Simulation summary

interstitial H near SiO2 on the (0001) and (000-1) faces of 4H-SiC, 2.4 Å into the 4H-SiC from interface 2, the C face, (000-1), of 4H-SiC against SiO2, bonded to 1 C + 1 Si at charge +1, bonded to 1 C at charge -1 / r²SCAN (remark: one site in one model; shallow levels aren't counted) / stable charge state q at EF = EV (4H-SiC): 0.00 e / equilibrium charge state at EF = EC in 4H-SiC: -1 e